First-principles data

According to r²SCAN+rVV10, RhLaGe (space group Pmmn) has a cell volume per atom of 22 Å^3/atom. According to VASP (HSE06 on PBE+U geometries), a 8 nm film of Al1Ga18In17N36 doped with calcium has a trap level above the valence band edge of 0.5350 eV, an energy barrier for electron capture of 0.288 eV, a log₁₀ of the Shockley-Read-Hall (SRH) carrier lifetime of -6.05 s and a common logarithm of the IQE at 10 amperes per square centimeter of 1.87 %. According to PET-MAD, by classical dynamics, HgBaRb2F6 (space group P21) (element: F, temperature: 800, vacancies: 0) has a log₁₀ D_tr of F in the defect-free crystal at 800 K (uMLIP-MD, value or upper bound) of -5.25 cm²/s, a base-10 logarithm of the fluorine ionic conductivity (or its upper limit) in the pristine crystal at 800 K from molecular dynamics with a universal interatomic potential of -0.23 S/cm and a universal-potential MD activation energy Q for fluorine diffusion in the ideal crystal of 0.46 eV. At the DFT code (PBEsol) level, In2O3: In2O3 with 1 Ga, 1 Sn and 1 H added, and 2 In and 1 O removed, in charge state +2, structure 130232 shows an E − E_start of 0.07 eV. According to r2SCAN meta-GGA, Al3IrNi2La3 (space group P-62m) has a calculated density of 7.28 g/cm^3, a crystal binding energy relative to isolated atoms of 4.95 eV per atom and a density of states at the Fermi level of 0.567 per eV per atom. According to r²SCAN+rVV10, ThH2P2O6 (space group P-3m1) has a heat of formation of -2.4 eV per atom. According to VASP (PBE), homoepitaxial growth of Pd on Pd(100) at 400 K with a flux of 0.5 ML s⁻¹ has an activation energy for terrace diffusion of 0.737 eV, a downward interlayer diffusion barrier of 0.901 eV, a log10 of the number of islands per cm² of 12.93, a proportion of seed left uncovered after 1 monolayers of 29.9 % and a fraction exchanged into the seed of 0.0 %. At the DFT (PBE) level, Pb6Rh2Cs (space group P4/mbm) shows a total magnetic moment per atom of 0.0 μB/atom. According to r2SCAN meta-GGA, WNa3KO5 (space group P-1) has a total magnetic moment per atom of 0.0 μB/atom. According to our DFT code (r²SCAN), 1700 °C-grown diamond (C) B-doped to 10^19.1 cm⁻³ has a log10 p (cm^-3) of 17.93, an acceptor depth of 0.244 eV and a chemical-potential supersaturation of -0.982 eV. According to r²SCAN+rVV10, ZnBa4N3F(110) surface (space group I4mm) has an ionization energy (IE) calculated with a semilocal XC functional of 2.36 eV and an electron affinity (semilocal DFT) of 2.02 eV. At the r2SCAN meta-GGA level, Al2Pd3Th (space group P6/mmm) shows a calculated density of 9.32 g/cm^3, a decomposition energy ΔE_d (compound minus competing phases) of 108 meV atom⁻¹, a crystal binding energy relative to isolated atoms of 5.05 eV per atom and a density of states at the Fermi level of 0.63 per eV per atom. At the r²SCAN+rVV10 level, Hg2GeS4 (space group I-4) shows a heat of formation of -0.3 eV per atom. At the PBE surface energies in the Wulff construction level, AgMg (B2) evaluated at 0.27 on the Mg-richness scale shows a percentage of exposed {100} facets of 13.5 % and a percentage of dominant facets of 79.6 %. At the r2SCAN meta-GGA level, CoTcSc2 (space group Fm-3m) shows a total magnetic moment per atom of 0.0 μB/atom. At the VASP (PBEsol with hybrid band edges) level, BAs, doped with 10^18.55 cm⁻³ Be, grown at 900 °C with anion share 1 (remark: in holes, at the solubility limit) shows a log₁₀ of the upper limit on doping in cm⁻³ of 19.22. At the DFT code (PBEsol) level, HfO2: polar orthorhombic HfO2 with 4 C and 1 N added, and 3 O removed, in charge state +1, structure 7e15a9 shows an E − E_start of -0.87 eV. At the VASP (PBEsol with hybrid band edges) level, c-BN:Be ([Be] = 10^18 cm⁻³, growth temperature 900 °C, anion share 0) (remark: an upper limit) shows a log10 p (cm^-3) of 0.0000. According to PET-MAD, by classical dynamics, Cu3TlSe2 (space group C2/m) (element: Cu, temperature: 600, vacancies: 0) (remark: the mean slope of a curved Arrhenius plot) has a universal-potential MD activation energy Q for copper diffusion in the ideal crystal of 0.50 eV. According to r²SCAN+rVV10, CsLaPt4 (space group P3m1) has a cell volume per atom of 31 Å^3/atom. At the PET-MAD corrected by r²SCAN, by classical dynamics level, sodium aluminum tetrafluoride (space group C2) (element: Na, temperature: 600, vacancies: 2) shows a log10 of the Na tracer diffusion coefficient (or its upper bound) at 600 K with 2% Na vacancies, from MD with a DFT-corrected potential of -5.58 cm²/s, a log₁₀ σ_Na (ionic, 600 K, 2% of Na sites vacant, value or upper limit) of -0.58 log₁₀ of S/cm and an Arrhenius barrier E_act for Na diffusion at a vacancy fraction of 2% on Na sites, by MD with a DFT-corrected force field of 0.05 eV. According to r2SCAN meta-GGA, Hg2SrF6 (space group Immm) has a cell volume per atom of 15 Å^3/atom. At the DFT (PBE) level, the (110) surface of CaYPd2 (space group Fm-3m) shows an electron work function of 3.0 eV. According to r2SCAN meta-GGA, Hf2InB2 (space group P-6m2) has a heat of formation of -0.8 eV per atom.